Computed values

Si3N4/Si(111) interface with a nearby nitrogen vacancy, 5.4 Å into the amorphous Si3N4 from interface 1, at a site bonded to 3 Si by HSE06 (remark: one site in one model; one charge is only metastable; this method missed its lab check) => Fermi energy relative to the Si VBM at which charge states +1 and 0 are equally stable 1.33 eV, trap depth below the Si conduction band, +1/0 transition -0.20 eV, E(+1/0) − EV, with EV of amorphous Si3N4 2.79 eV, EC − Et (+1/0, a-Si3N4) 1.65 eV
H interstitial near the interfaces of HfO2 on SiO2 on Si(001), 1.3 Å into the amorphous SiO2 from interface 1, the upper (001) face of Si against SiO2, bonded to 1 Si at charge +1, bonded to 1 Si at charge -1 by HSE06 (remark: one site in one model; its rebonding leaves an atom further out short of a bond; not converged with the cell's size; this method missed its lab check) => Fermi energy relative to the Si VBM at which charge states +1 and -1 are equally stable 0.22 eV, trap depth below the Si conduction band, +1/-1 transition 0.91 eV, E(+1/-1) − EV, with EV of amorphous SiO2 4.08 eV, EC − Et (+1/-1, a-SiO2) 3.39 eV, E(+1/-1) − EV, with EV of amorphous HfO2 3.41 eV, EC − Et (+1/-1, a-HfO2) 2.14 eV